{"formula": "C22H18Br2N2O8", "sg": "C2/m, monoclinic", "xc": "r²SCAN+SOC", "SOC-induced valence-band spin splitting [meV]": 0.00, "coefficient α of the SOC-induced valence-band spin splitting [eV Å]": 0.00, "magnitude of the conduction-band spin splitting [meV]": 0.00, "spin-splitting parameter α of the conduction band [eV Å]": 0.00}
{"formula": "Y3FrF10", "sg": "Fm-3m, cubic", "xc": "r²SCAN+SOC", "SOC-induced valence-band spin splitting [meV]": 0.00, "coefficient α of the SOC-induced valence-band spin splitting [eV Å]": 0.00, "magnitude of the conduction-band spin splitting [meV]": 0.00, "spin-splitting parameter α of the conduction band [eV Å]": 0.00}
{"formula": "Rb2ZnPt2O6", "sg": "C2/m", "xc": "r²SCAN+SOC", "SOC-induced valence-band spin splitting [meV]": 0.00, "coefficient α of the SOC-induced valence-band spin splitting [eV Å]": 0.00, "magnitude of the conduction-band spin splitting [meV]": 0.00, "spin-splitting parameter α of the conduction band [eV Å]": 0.00}
{"formula": "Na3BiO(OH)4·2H2O", "sg": "P-1, triclinic", "xc": "r²SCAN+SOC", "SOC-induced valence-band spin splitting [meV]": 0.00, "coefficient α of the SOC-induced valence-band spin splitting [eV Å]": 0.00, "magnitude of the conduction-band spin splitting [meV]": 0.00, "spin-splitting parameter α of the conduction band [eV Å]": 0.00}
{"formula": "hexagonal bromide of Millon's base", "xc": "r²SCAN+SOC", "SOC-induced valence-band spin splitting [meV]": 0.00, "coefficient α of the SOC-induced valence-band spin splitting [eV Å]": 0.00, "magnitude of the conduction-band spin splitting [meV]": 0.00, "spin-splitting parameter α of the conduction band [eV Å]": 0.00}
{"formula": "ThCaCs2Te4", "sg": "P2/m, monoclinic", "xc": "r²SCAN+SOC", "SOC-induced valence-band spin splitting [meV]": 0.00, "coefficient α of the SOC-induced valence-band spin splitting [eV Å]": 0.00, "magnitude of the conduction-band spin splitting [meV]": 0.00, "spin-splitting parameter α of the conduction band [eV Å]": 0.00}
{"formula": "Na2CuAlP2", "sg": "Ibam", "xc": "r²SCAN+SOC", "SOC-induced valence-band spin splitting [meV]": 0.00, "coefficient α of the SOC-induced valence-band spin splitting [eV Å]": 0.00, "magnitude of the conduction-band spin splitting [meV]": 0.00, "spin-splitting parameter α of the conduction band [eV Å]": 0.00}
{"formula": "Na2Nb3F9", "sg": "C2/m", "xc": "r²SCAN+SOC", "SOC-induced valence-band spin splitting [meV]": 0.00, "coefficient α of the SOC-induced valence-band spin splitting [eV Å]": 0.00, "magnitude of the conduction-band spin splitting [meV]": 0.00, "spin-splitting parameter α of the conduction band [eV Å]": 0.00}
{"formula": "Ga5Bi3O12", "sg": "Ia-3d, cubic", "xc": "r²SCAN+SOC", "SOC-induced valence-band spin splitting [meV]": 0.00, "coefficient α of the SOC-induced valence-band spin splitting [eV Å]": 0.00, "magnitude of the conduction-band spin splitting [meV]": 0.00, "spin-splitting parameter α of the conduction band [eV Å]": 0.00}
{"formula": "cubic pyrochlore yttrium pyrogermanate", "xc": "r²SCAN+SOC", "SOC-induced valence-band spin splitting [meV]": 0.00, "coefficient α of the SOC-induced valence-band spin splitting [eV Å]": 0.00, "magnitude of the conduction-band spin splitting [meV]": 0.00, "spin-splitting parameter α of the conduction band [eV Å]": 0.00}
{"formula": "NbLaCa2O6", "sg": "R3, rhombohedral", "xc": "r²SCAN+SOC", "SOC-induced valence-band spin splitting [meV]": 55, "magnitude of the conduction-band spin splitting [meV]": 39}
{"formula": "Ba6As2PN", "sg": "P21/c, monoclinic", "xc": "r²SCAN+SOC", "SOC-induced valence-band spin splitting [meV]": 0.00, "coefficient α of the SOC-induced valence-band spin splitting [eV Å]": 0.00, "magnitude of the conduction-band spin splitting [meV]": 0.00, "spin-splitting parameter α of the conduction band [eV Å]": 0.00}